First-principles data

According to r2SCAN, Pd2Ni6Fe (space group C2/m) has an iron site moment of 3.26 Bohr magnetons and a palladium site moment of 0.29 Bohr magnetons.
At the r²SCAN shifted to the HSE06 gap level, NaNb2O8P (space group P2_12_12_1) shows a refractive index along the a axis at 589 nm of 2.05, a refractive index along the b axis at 589 nm of 2.03 and an index of refraction for c-polarized light (589 nm) of 1.95.
At the r2SCAN level, Sn3In4 (space group R-3m) shows an orbital-resolved DOS at EF for In 5s (eV⁻¹ per In atom) of 0.094, an orbital-resolved DOS at EF for In 5p (eV⁻¹ per In atom) of 0.37, an orbital-resolved DOS at EF for Sn 5s (eV⁻¹ per Sn atom) of 0.055 and an orbital-resolved DOS at EF for Sn 5p (eV⁻¹ per Sn atom) of 0.49.
At the r2SCAN level, GaPd12Hf3 (space group P4/mmm) shows a shortest Hf–Pd bond length of 2.76 angstrom, a shortest Pd–Ga bond length of 2.76 angstrom and a closest Pd–Pd contact distance of 2.76 angstrom.
At the r2SCAN level, Bi2K5F12 (space group C2/m) shows a total magnetic moment per atom of 0.04 μB per atom.
According to r2SCAN, Zn8Co4Sr (space group I4/mmm) has a cobalt site moment of 1.55 Bohr magnetons.
At the r2SCAN level, AlLa2Si (space group Pmc2_1) shows a lanthanum 5d occupation number per atom of 2.1, a centroid of the occupied La 5d PDOS (EF = 0) of -1.51 eV, a lanthanum 4f occupation number per atom of 0.1, a centroid of the occupied La 4f PDOS (EF = 0) of -1.23 eV, an aluminum 3p occupation number per atom of 2.1 and a centroid of the occupied Al 3p PDOS (EF = 0) of -1.90 eV.
According to r²SCAN+U+rVV10, VSnInCl6 (space group P312) has an indium 5s occupation number per atom of 1.9, a barycentre of the filled part of the In 5s band referenced to the valence band edge Ev of -2.17 eV, an indium 5p occupation number per atom of 0.7, a tin 5s occupation number per atom of 1.9, a barycentre of the filled part of the Sn 5s band referenced to the valence band edge Ev of -4.98 eV and a tin 5p occupation number per atom of 1.3.
According to r2SCAN, CrTi4C5 (space group R-3m) has a resistivity–mean free path product along the worst axis of 34.1 ×10⁻¹⁶ Ω m².
At the r2SCAN level, HgCuRa2O4 (space group P4/mmm) (remark: One compound that might be among its lowest competing phases, Ra8Cu4Hg4O17 (structure by analogy, space group C2/m, with 33 atoms in its primitive cell), went uncalculated, so the energy above the hull may be too low) shows an energy above hull (E_hull) of 0.0 meV atom⁻¹.
At the r2SCAN level, Mn12Ca2As7 (space group P-6) shows a shortest Mn–As bond length of 2.48 angstrom and a shortest Ca–As bond length of 3.04 angstrom.
According to r2SCAN, PdRuLaGe2 (space group I-4m2) has a principal component of the electric field gradient at the lanthanum site of -5.61 ×10²¹ V/m², a ηQ(La) of 0.00, an unsigned quadrupole coupling constant (QCC) of La of 27.9 MHz, a highest nuclear quadrupole resonance frequency of lanthanum of 5.99 MHz, a principal component of the electric field gradient at the ruthenium site of -5.36 ×10²¹ V/m² and a ηQ(Ru) of 0.00.
According to r2SCAN, TaInMg2O6 (space group R3) has a cell volume per atom of 11.2 Å^3/atom.
At the r²SCAN + SOC level, Al7Fe5La (space group Imm2) shows a magnetic polarization J (spin only) of 0.67 T. When Al7Fe5La (phase not stated) is measured, the saturation moment per atom is 0.415 μB (iron magnetization per formula unit).
At the r2SCAN level, Pt4BaP6 (space group C2/c) shows a r2SCAN-calculated gap in the absence of spin-orbit effects of 0.71 eV.
According to r2SCAN, Ni4MgNdH4 (space group Pmn2_1) has a bulk modulus of 119 GPa.
At the r²SCAN+rVV10 level, Ba3SrPd2 (space group C2/m) shows a mean net atomic charge of Ba from Bader analysis of 0.85 e, a mean net atomic charge of Sr from Bader analysis of 0.87 e and a mean net atomic charge of Pd from Bader analysis of -1.71 e.
According to r²SCAN shifted to the HSE06 gap, Ce3LiS6 (space group Cmc2_1) has a calculated excess of the optical onset over the energy gap of 0.03 eV, a direct absorption onset at α = 10 μm⁻¹ of 0.53 eV, a direct absorption coefficient at 589 nm of 28 per μm and an ideal solar conversion efficiency of a 0.5 micron thick PV cell without phonon-assisted absorption of 11.4 %.
At the HSE06 level, C3H4Cl2CuN2S (space group P2_1/c) shows a calculated smallest direct band-gap energy Eg,dir of 3.40 eV.
According to r2SCAN, Al3Ir4Sc (space group P4/mmm) has a calculated band gap including spin-orbit coupling of 0.00 eV.
According to r²SCAN shifted to the HSE06 gap, PbGe4O9 (space group C2) has a long-wavelength index of refraction of 1.88, an electronic contribution to the dielectric constant of 3.52, an index of refraction at 589 nm of 1.91, a static electronic birefringence of 0.053, a birefringence at a wavelength of 589 nm of 0.057 and a V-number of 38. When PbGe4O9 (otjisumeite) is measured, the refractive index is 1.943 (single crystal, at 589 nm, greatest principal value).
At the HSE06 level, AuRbBrCl2 (space group C2/m) shows a calculated smallest direct band-gap energy Eg,dir of 1.23 eV, a calculated band gap including spin-orbit coupling of 1.13 eV and a calculated lowest direct bandgap including spin-orbit interaction of 1.21 eV.
At the r2SCAN level, Pt2MgLaGe2 (space group P-3m1) shows a DOS at EF of 0.45 per eV per atom.
At the r2SCAN level, ZnRhNiTa (space group F-43m) shows a calculated band gap including spin-orbit coupling of 0.00 eV.